ZrRb2ClI3Br2 (Cm, no. 8), under uniaxial strain of +3% in the [001] direction, other dimensions fixed; vdW-DF3-opt2; energy relative to the unstrained cell 2.375 meV/atom; uniaxial stress, positive in tension 0.667 GPa
Sn2PtS2Se4 (P3m1); rVV10; elastic constant C44 11.25 GPa; Poisson's ratio (Hill average) 0.289
GaNiLa (P-6m2, no. 187); AM05; density of states within about 0.2 eV of the Fermi level 0.817 states/eV per atom; mean Fermi velocity 4.053 10⁵ m/s
Bi2BeCs4 (R-3m, no. 166); SG4; energy of formation -0.23 eV per atom
SrGaB2O6 (R-3), -1% biaxial strain in the (0001) plane; r2SCAN; volume 11.3 Å³ per atom
VCu3S3Te (R3m, no. 160); PBEsol; hole mass (harmonic mean over directions) 0.543 m_e; shear modulus (Hill average) 27.97 GPa; Young's modulus (Hill average) 70.17 GPa; elastic constant C11 80.57 GPa; elastic constant C12 26.71 GPa
ordered Sn0.75Ge0.25 (Fm-3m, no. 225); HSE06; volume 24.7 Å³ per atom
ZnAu2SiS4 (Pmn21, no. 31), (001)-plane biaxial strain: -1.2%; r2SCAN+rVV10; volume 20.2 Å³ per atom